First-principles data

AgCSO₃F₃ in R-3, #148 by r²SCAN+rVV10 -> average Bader charge of Ag 0.76 e, average Bader charge of C 1.91 e, average Bader charge of S 3.41 e, average Bader charge of O -1.37 e, average Bader charge of F -0.66 e
Fr₂Fe₃S₄ in Ibam, #72 by r²SCAN+rVV10 -> energy above the hull (EAH) 18 meV per atom, calculated density 5.51 g/cm3, formation enthalpy with spin-orbit coupling -0.928 eV/atom